Calculated properties

a constant relaxation time in r²SCAN with spin-orbit coupling predicts that 4H-tin disulfide (temperature: 600, doping: 20) has a CRTA Seebeck coefficient α at an n-type carrier density of 10²⁰ cm⁻³ and 600 K of -200 μV K⁻¹ and a CRTA Seebeck coefficient α at a p-type carrier density of 10²⁰ cm⁻³ and 600 K of 391 μV K⁻¹.
a constant relaxation time in r²SCAN with spin-orbit coupling predicts that Ti<sub>2</sub>CO<sub>2</sub> (R-3m, #166) (temperature: 600, doping: 20) has a CRTA Seebeck coefficient α at an n-type carrier density of 10²⁰ cm⁻³ and 600 K of -347 μV K⁻¹ and a CRTA Seebeck coefficient α at a p-type carrier density of 10²⁰ cm⁻³ and 600 K of 181 μV K⁻¹.
a constant relaxation time in r²SCAN with spin-orbit coupling predicts that Li<sub>4</sub>CaAs<sub>2</sub> (P6<sub>3</sub>/mmc, #194) (temperature: 600, doping: 20) has a CRTA Seebeck coefficient α at an n-type carrier density of 10²⁰ cm⁻³ and 600 K of -266 μV K⁻¹ and a CRTA Seebeck coefficient α at a p-type carrier density of 10²⁰ cm⁻³ and 600 K of 176 μV K⁻¹.
a constant relaxation time in r²SCAN with spin-orbit coupling gives Sc<sub>2</sub>CCl<sub>2</sub> (R-3m, #166) (temperature: 600, doping: 20) a CRTA Seebeck coefficient α at an n-type carrier density of 10²⁰ cm⁻³ and 600 K of -294 μV K⁻¹ and a CRTA Seebeck coefficient α at a p-type carrier density of 10²⁰ cm⁻³ and 600 K of 340 μV K⁻¹.
a constant relaxation time in r²SCAN with spin-orbit coupling gives Hg2O (P21/m) (temperature: 600, doping: 20) a CRTA Seebeck coefficient α at an n-type carrier density of 10²⁰ cm⁻³ and 600 K of -216 μV K⁻¹ and a CRTA Seebeck coefficient α at a p-type carrier density of 10²⁰ cm⁻³ and 600 K of 219 μV K⁻¹.
a constant relaxation time in r²SCAN with spin-orbit coupling predicts that NaCuTe (P4/nmm, #129) (temperature: 600, doping: 20) has a CRTA Seebeck coefficient α at an n-type carrier density of 10²⁰ cm⁻³ and 600 K of -135 μV K⁻¹ and a CRTA Seebeck coefficient α at a p-type carrier density of 10²⁰ cm⁻³ and 600 K of 203 μV K⁻¹.
Boltzmann transport at a constant relaxation time (r²SCAN's bands fitted to HSE06's, with spin-orbit coupling) predicts that KNa2Cu3Sb2 (R-3m) (temperature: 600, bands: hse06, doping: 20) has a CRTA Seebeck coefficient α at an n-type carrier density of 10²⁰ cm⁻³ and 600 K of -227 μV K⁻¹, an n-type conductivity mass at 600 K and a doping level of 10²⁰ cm⁻³ of 0.32 m_0, a Fermi surface complexity factor at 600 K for an electron concentration of 10²⁰ cm⁻³ of 8.3, a (S²σ)_max for electron doping (CRTA, τ = 10 fs, T = 600 K) of 53.0 μW/(cm K²), an n-type PF_max (best axis, 600 K, τ = 10 fs) of 75.0 μW/(cm K²) and an n-type power factor anisotropy at 600 K (best-axis peak over worst-axis value at the same doping) of 8.4.